First-principles data

rev-vdW-DF2 run on loss of one H atom from adsorbed CH₂C(CH₂)CH₂O to the Ru(10-15) surface, leaving CH₂C(CH)CH₂O* and H* finished: C-H bond length in the transition state (breaking bond) = 1.60 Å, magnitude of the TS imaginary frequency with the slab atoms held fixed = 842 cm^-1, Bader charge on the adsorbate in the transition state (net) = -1.07 e, zero-point energy correction to the forward activation energy = -0.22 eV